Simulation summary

1. bare Co(0001), In atom (bonded to 3 Co of the surface) of reacted InCl3 (split into In (on Co) and 3 × Cl (on Co)), coverage 1.19 per nm²: r²SCAN ΔSCF on r²SCAN+rVV10 geometries (remark: not checked against measurements; other products may be lower) work-function-corrected In 3d5/2 binding energy shift vs. In with 3 bonded Cl neighbours in InCl₃ vapour (Φ of the adsorbate-free surface added) -4.39 eV, initial-state In 3d5/2 binding energy shift (vs. In bound to 3 Cl in gaseous InCl₃, work function of the adsorbate-free surface added) -1.15 eV, final-state (FS) term of the In 3d5/2 CLS (ref. In bound to 3 Cl in InCl₃ gas, adsorbate-free surface WF added) -3.24 eV
2. bare InAs(110), surface In atom (bonded to 3 As, and to Cl of the adsorbate; 0.3 Å below the adsorbate-free surface's top heavy atom) beside the adsorbed product of the step HfCl4 → HfCl3* + Cl*, coverage 0.64 per nm²: HSE06 ΔSCF on r²SCAN+rVV10 geometries (remark: its lab check passed, but had no case like this; the product may have lower forms) XPS chemical shift of In 3d5/2 from the substrate component 0.11 eV
3. hydroxylated (111) surface of bixbyite-type In₂O₃ with a bridging OH coverage of 3.4 nm⁻², surface In atom (bonded to 5 O, and to O of the adsorbate; 1.2 Å below the adsorbate-free surface's top heavy atom; In-O 2.10 to 2.34 Å, In-adsorbate O 2.33 Å) beside intact adsorbed HCOOH, adsorbate coverage of 0.56 per nm²: PBEsol ΔSCF on r²SCAN+rVV10 geometries (remark: at best metastable, as a reacted form is lower) XPS chemical shift of In 3d5/2 from the substrate component 0.16 eV
4. bare, unpassivated (110) InP, surface In atom (bonded to 3 P, and to Cl of the adsorbate; 0.3 Å below the adsorbate-free surface's top heavy atom) beside reacted Si2Cl6 (split into Cl5Si2 (on P) and Cl (on In)), adsorbate coverage of 0.68 per nm²: HSE06 ΔSCF on r²SCAN+rVV10 geometries (remark: its lab check passed, but had no case like this; other products may be lower) XPS chemical shift of In 3d5/2 from the substrate component 0.08 eV